Calculations on the band of the N-H stretch of hydrogen-bonded NH2 bonded to Mo and Si (one mode per cell) at the reacting site after the step Mo(CO)6 → Mo(CO)5* + CO on β-Si3N4(0001) surface terminated with 6.0 NH2 and 6.0 NH per nm² (1.5 nm² per periodic cell) with r²SCAN+rVV10 (remark: such values missed their lab check in r2SCAN+rVV10; the product may have lower forms; rough for a hydrogen-bonded group) yield an anharmonic wavenumber (Morse estimate) of 3147 cm-1. With DFT-r2SCAN, we obtain for wurtzite-structure AlN with 16.7% of its cation sites occupied by Sc ((0001) film, +1% biaxial strain, one Al40Sc8N48 SQS, single-domain) (remark: not checked against measurements) a piezoelectric constant d33,f of a clamped film (along its normal) of 8.45 pm/V. With a mean-field microkinetic model on rev-vdW-DF2 (worse than guessing on published processes), we obtain for Rh-on-Rh(111) thermal ALD (pulse order: Rh(Me-amd)(CO)2, NH3, H2) (doses: 10 Pa for 2 s then 100 Pa for 10 s then 100 Pa for 10 s, with 5 s purges, Me-amd: N,N'-dimethylacetamidinate) (remark: this model missed its lab check; the model has no sink for the precursor's carbon, so any that stays limits growth; rests on which adsorbates are assumed to crowd each other; the precursor may go on decomposing, so the real window may end far lower; the film may be impure) a lowest temperature of the ALD window (scanned from 50 to 400 °C) of 275 °C. With HSE06 (relaxed in HSE06), we obtain for substitutional N at the O site in a-InGaZnO with In:Ga:Zn = 3:1:1 (O site originally coordinated by Zn (2.07 Å) and three In (2.12, 2.16 and 2.22 Å)) (remark: a learned potential made the glass; not checked against measurements, and a related check on crystals missed; one site in one model) a transition level below conduction band (+1/0) of 0.52 eV, a transition level below conduction band (0/-1) of 1.18 eV, a transition level above valence band (+1/-1) of 1.53 eV, a transition level above valence band (+1/0) of 1.86 eV and a transition level above valence band (0/-1) of 1.21 eV. Calculations on the reaction hfac* + HI* → Hhfac* + I* on Ru(0001) (Hhfac: hexafluoroacetylacetone (enol), hfac: hexafluoroacetylacetonate) with rev-vdW-DF2 (remark: not checked against measurements) yield a reaction energy (each species adsorbed separately) of -1.94 eV. Calculations on the oxidative addition RhCl(PF3)2(g) + CH3CH2I(g) → Rh(C2H5)ClI(PF3)2(g) with PBE0-D3(BJ)//ωB97X-D3(BJ) (remark: the same calculation in ωB97M-V missed its lab check on transition metals' reaction enthalpies) yield a reaction enthalpy at 298 K of -95.6 kJ/mol. With DFT-PBEsol, we obtain for polar orthorhombic (Pca21) HfO2 with Gd on 3.12% of the cation sites, Sc on 3.12% of the cation sites and compensating vacancies on 1.56% of the O sites (stress-free, one quasi-random Hf30GdScO63 cell, uniform polarization reversal through the tetragonal structure) (remark: the same calculation in r2SCAN+rVV10 missed its lab check; real films switch at far lower fields) an intrinsic coercive field from the path's steepest slope (forward) of 15.0 MV/cm and an intrinsic coercive field from the path's steepest slope (backward) of 13.6 MV/cm. Calculations on m-phase HfO2 (P21/c) with a titanium content of 25% of all cations (fully relaxed Hf24Ti8O64 supercell, one special quasi-random structure) with DFT (LDA) (remark: not checked against measurements) yield a mean optical permittivity of 5.57.